Simulation summary

At the PBEsol+D3(BJ) level, monoclinic Cu5In3O4 in P2 (remark: doubtful: it includes the strain energy of another functional's geometry) shows a formation energy per atom of -0.37 eV per atom. At the PBEsol level, trigonal ordered Ge1.5Si1.5N4 in P3 ((11-20)-plane biaxial strain: +1%) shows an effective mass of electrons of 0.38 m_0. At the r2SCAN level, monoclinic VLa2NaO6 in C2/m shows a highest spin magnetic moment among all atomic sites of 0.000 μB. According to GFN1-xTB (tight binding), orthorhombic ordered Sn0.25Si0.25Ge0.5 in Pmm2 (at p = 1 GPa) (remark: without LO-TO splitting) has a highest phonon wavenumber at q = 0 (without LO–TO splitting) of 348 cm-1. At the PBE level, tetragonal TaTiCa2O6 in I4/m shows a density of states within about 0.2 eV of the Fermi energy of 0.262 states/eV per atom. At the SevenNet-0 (machine-learned potential) level, hexagonal GaBaBO3F2 in P-62c (with the lattice vectors of BaAlBO3F2) shows a second-order elastic constant C44 of 33.97 GPa. At the SevenNet-l3i5 (machine-learned potential) level, Hf4CrCN4 in R3m shows a compression modulus of 233 GPa. According to PBEsol, a 2D form of CrPCl (uniaxially strained in-plane by +3%, normal to a shortest lattice vector, remaining dimensions unchanged) (remark: doubtful) has an electron affinity χ of 5.38 eV. According to PBE+D3(BJ), monoclinic MoNb3S8 in Cm ((100)-plane biaxial strain: +2.4%, cell clamped out of plane) has a density of states within about 0.4 eV of the Fermi energy of 0.531 states/eV per atom, an E(ε) − E(0) of 15.10 meV per atom and an average in-plane normal stress (+ tensile, − compressive) of 5.607 GPa. At the GFN1-xTB (tight binding) level, trigonal AlGa2P2As in P3m1 ((0001)-plane biaxial strain: -2.4%) shows an E(ε) − E(0) of 12.24 meV per atom and an average in-plane normal stress (+ tensile, − compressive) of -3.830 GPa. At the PET-OMat-S (machine-learned potential) level, TiTaN2 in P-3m1 shows a second-order elastic constant C44 of 157.9 GPa, a ν_VRH of 0.275, a longitudinal wave velocity of the polycrystalline aggregate of 6.850 km s⁻¹, a polycrystalline shear wave velocity of 3.819 km s⁻¹ and a Debye temperature derived from elastic moduli of 578.5 K. At the LDA level, Al4Se3Te3 in P2/m (+0.5% biaxial strain in the (001) plane) shows a density of states within about 0.2 eV of the Fermi energy of 0.189 states/eV per atom.